Simulation summary

## Bi4Sb2Te9 (P-1), tin substituting for antimony, site fraction 1/4
PET-MAD-S 1.6 (machine-learned potential) results
remark: doubtful: it includes the strain energy of another functional's geometry
ΔE_sub: -0.23 eV

## Sr2CrO4Cl (Pbcm), selenium substituting for chlorine, site fraction 1/4
DFT-PBEsol results
ΔE_sub: 2.26 eV

## GeSi2N4 (Pm), In substituting for Ge (site 2 of 2), 1 in 4
DFT-PBEsol results
ΔE_sub: 3.84 eV

## WMo2CrN4 (P-3m1), indium substituting for chromium, site fraction 1/4
DFT-PBEsol results
remark: doubtful: it includes the strain energy of another functional's geometry
ΔE_sub: 4.00 eV

## In2GaSb2As (Cm), Mg substituting for Ga, 1 in 6
DFT-PBE results
ΔE_sub: 0.17 eV

## MgSnSSe (R3m), Al substituting for Mg, 1 in 7
PET-OMAD-S+D3(BJ) (machine-learned potential) results
ΔE_sub: 1.13 eV

## HfSeS (P-3m1), arsenic substituting for selenium (site 1 of 2), site fraction 1/16
PBE+D3(BJ) results
ΔE_sub: 1.97 eV

## Ti2AlC MAX phase, boron substituting for carbon, site fraction 1/8
DFT (LDA) results
remark: doubtful: it includes the strain energy of another functional's geometry
ΔE_sub: 1.58 eV

## TaNbAl6 (C2/m), iron substituting for aluminum (next to 8 Al, 2 Nb and 2 Ta), site fraction 1/18
SevenNet-l3i5 (machine-learned potential) results
ΔE_sub: 1.11 eV

## gallium(III) nitride, carbon substituting for nitrogen, site fraction 1/18
SevenNet-l3i5 (machine-learned potential) results
ΔE_sub: 2.56 eV

## MgZn5S3Te3 (Pm), copper substituting for zinc (site 2 of 5), site fraction 1/10
PET-OMat-S+D3(BJ) (machine-learned potential) results
ΔE_sub: 0.96 eV

## chalcopyrite AIS (I-42d), zinc substituting for silver, site fraction 1/8
MACE-MPA-0 (machine-learned potential) results
ΔE_sub: -0.66 eV